Computed values

1. Pb3FeNb2O9 (P-3m1): AM05 average DOS within approximately ±0.4 eV of the Fermi level 0.198 states/eV per atom, near-EF spin polarization -89.19 %, largest atomic spin magnetic moment 3.639 Bohr magnetons
2. SSeW (P3m1): rev-vdW-DF2 mean atomic volume 19.3 Å³ per atom
3. TiV3Si2C6 (P3m1): r²SCAN calculated band gap 0.00 eV
4. PtAl2 (I4/mmm): r²SCAN+SOC average DOS within approximately ±0.2 eV of the Fermi level 0.229 states/eV per atom